1. Al5N2P3 (R3m, rhombohedral), uniaxial strain ε = -1.6% along [11-20]: PBEsol elastic strain energy 1.709 meV per atom, uniaxial stress (+ tensile, − compressive) -2.215 GPa
2. Cu2ZnGeTe4 (I-42m), -1.5% uniaxial strain along [110]: PBEsol elastic strain energy 1.250 meV per atom, uniaxial stress (+ tensile, − compressive) -0.976 GPa
3. Cs2LiAuF6 (I4/mmm, tetragonal), applied [110]–[001] shear of +2.25%: r2SCAN+D3(BJ) elastic strain energy 0.510 meV per atom, shearing stress 0.426 GPa
4. RbMgAgTe2 (I-4m2, tetragonal), +1% axial strain along [001] at fixed cross-section: SCAN elastic strain energy 0.243 meV per atom, uniaxial stress (+ tensile, − compressive) 0.367 GPa
5. LaH2I (P-3m1, trigonal), applied [11-20]–[0001] shear of +5.4%: rVV10 elastic strain energy 1.683 meV per atom, shearing stress 0.415 GPa
6. GeSi2 (I41/amd, tetragonal), biaxial ε∥ = +2.4%, (001) plane: PBEsol elastic strain energy 11.19 meV per atom, ⟨σ∥⟩ (tension positive) 3.471 GPa
7. ZnTiN2 (I-42d, tetragonal), biaxial ε∥ = +3%, (001) plane: r²SCAN elastic strain energy 10.83 meV per atom, ⟨σ∥⟩ (tension positive) 4.758 GPa
8. IrSnTe4 (C2/m, monoclinic), uniaxial strain ε = +1.5% along [001]: PET-OMAD-S (machine-learned potential) elastic strain energy 1.083 meV per atom, uniaxial stress (+ tensile, − compressive) 0.740 GPa
9. Cs4AuHCl2 (P2/m, monoclinic), +1.5% axial strain along [010] at fixed cross-section: PBEsol elastic strain energy 0.519 meV per atom, uniaxial stress (+ tensile, − compressive) 0.272 GPa
10. scheelite-type CaMoO4 (I41/a), +1% uniaxial strain along [001]: r²SCAN elastic strain energy 0.431 meV per atom, uniaxial stress (+ tensile, − compressive) 1.058 GPa
11. Mg5ZnS2Te4 (P3m1, trigonal), +2.4% biaxial strain parallel to (0001), zero out-of-plane strain: AM05 elastic strain energy 9.564 meV per atom, ⟨σ∥⟩ (tension positive) 2.056 GPa
12. MgZrTeO6 (P312, trigonal), biaxial ε∥ = +3%, (11-20) plane: TM elastic strain energy 10.59 meV per atom, ⟨σ∥⟩ (tension positive) 4.588 GPa